Simulation summary

1. PtS2 in P63mc, sheet, 4 layers: rev-vdW-DF2 freestanding-film absorptance A(589 nm) 38.29 %, freestanding-film absorptance A(193 nm) 33.90 %
2. C$_{2}$Ge$_{3}$SiSn$_{2}$ in Pm: DFT-PBEsol atomic volume 19.4 A^3/atom
3. AlCu$_{2}$IrSc$_{4}$ in R$\bar{3}$m, (10$\bar{1}$0) face, d$_{slab}$ = 4.0 Å: HISS DOS near E$_{F}$ (about ±0.2 eV) 0.686 states/eV per atom
4. Ge$_{3}$Hf$_{5}$ in P6$_{3}$/mcm, $\mathrm{W_{Ge}}$ center, substitution level 1/12: DFT-HSE06 DOS near E$_{F}$ (about ±0.4 eV) 0.415 states/eV per atom
5. Ge$_{4}$MoRu in P2$_{1}$/m: OFR2 DOS near E$_{F}$ (about ±0.4 eV) 0.410 states/eV per atom
6. CoV$_{2}$ in I4/mcm: DFT-HSE06 atomic volume 12.2 A^3/atom
7. In$_{5}$Sr in P6/mmm, (10$\bar{1}$0) face, d$_{slab}$ = 9.0 Å: r2SCAN+SOC DOS near E$_{F}$ (about ±0.2 eV) 0.432 states/eV per atom
8. Ag2SiS3 in P21/c, Pt substituting for Ag (4-fold site), 6.25% Pt: r2SCAN+D3(BJ) total spin magnetic moment of the cell 1 Bohr magnetons, highest spin moment of any atom 0.422 Bohr magnetons
9. CdSb$_{4}$Sn$_{2}$Sr$_{2}$Zn in Cm: PET-OMat-S (machine-learned potential) G$_{H}$ 17.69 GPa, E$_{VRH}$ 45.28 GPa, ω$_{max}$(Γ) of the simulation cell 137.8 cm^-1, energy relative to the composition-weighted average of SrSnZnSb$_{2}$ and SrSnCdSb$_{2}$ in their Cmc21 forms 1.842 meV/atom, Poisson's ratio from the Hill-averaged bulk and shear moduli 0.280, longitudinal sound velocity v$_{l}$ (polycrystalline) 3.156 km/s
10. RbKSe5 in Cm: HLE16 directional harmonic mean hole mass ⟨1/m$_{h}$*⟩⁻¹ 0.886 m_0
11. In7Ag in P-6m2: r2SCAN+SOC DOS near E$_{F}$ (about ±0.4 eV) 0.429 states/eV per atom
12. AlGe$_{2}$LaTi in I$\bar{4}$m2, titanium-site vanadium, substitution level 1/5: r2SCAN+D3(BJ)-ATM DOS near E$_{F}$ (about ±0.4 eV) 0.648 states/eV per atom, near-E$_{F}$ spin polarization 1.80 %, total spin magnetic moment of the cell 1.808 Bohr magnetons, highest spin moment of any atom 2.294 Bohr magnetons
13. Cu4AlGa3O8 in C2/m: DFT-PBEsol atomic volume 10.7 A^3/atom
14. BeF$_{3}$Rb in P2$_{1}$2$_{1}$2$_{1}$, (001) face, d$_{slab}$ = 18.8 Å: DFT-r2SCAN electron affinity χ 0.34 eV
15. Cs2CuMnI6 in I4/mmm: DFT-PBEsol magnetic moment per atom 0.40 Bohr magnetons per atom
16. AlInIr$_{6}$ in P4/mmm, $\mathrm{Au_{Ir}}$ center (next to 4 In and 8 Ir), substitution level 1/24: DFT-r2SCAN ΔE$_{sub}$ 0.14 eV